Simulation summary

aluminum carbide (Al7C) (P4/mmm) by r2SCAN => mean atomic volume 17 A^3/atom
Ni9Cu3Ge10Si2 (P3) by r2SCAN+rVV10 => theoretical density 8.10 g/cm^3, E_hull (compound itself excluded from the hull) 242 meV/atom, E_coh 4.46 eV/atom, total density of states (TDOS) at E_F 0.41 per eV per atom